DFT results

- orthorhombic Na2BeGe2O6 [Fdd2, #43]: r²SCAN b-axis electron effective mass 0.45 m0, effective mass of electrons along the crystallographic c axis 0.46 m0, electron effective mass along a 0.47 m0
- Rb2NaAsO4 [P21/m]: r²SCAN electron effective mass m_e* at 23° from a 0.43 m0, m_e* perpendicular to that axis 0.45 m0
- monoclinic Na3Nd2HoSe6 [C2/m, #12]: r2SCAN+rVV10 electron effective mass along a 0.45 m0, b-axis electron effective mass 0.45 m0, effective electron mass along c* 0.63 m0
- CH7N5O3 [P-1]: r2SCAN+rVV10 electron effective mass at 19° from [1−10] 3.5 m0, electron effective mass at 13° from c* 6.2 m0, electron effective mass at 29° from [11−1] 9.8 m0
- orthorhombic Cs5OCl2F [Cmc21, #36]: r2SCAN+rVV10 electron effective mass along a 0.42 m0, effective mass of electrons along the crystallographic c axis 0.43 m0, b-axis electron effective mass 0.44 m0
- trigonal SrZnSnF6 [P312, #149]: r²SCAN effective mass of conduction electrons within the a–b plane 0.78 m0, effective mass of electrons along the crystallographic c axis 0.60 m0
- hexagonal La3BeInS7 [P63, #173]: r²SCAN effective mass of conduction electrons within the a–b plane 8.4 m0, effective mass of electrons along the crystallographic c axis 2.0 m0
- monoclinic Na3SiH7 [C2/m, #12]: r²SCAN electron effective mass at 14° from [10−1] 0.37 m0, b-axis electron effective mass 0.43 m0, electron effective mass at 22° from c* 0.79 m0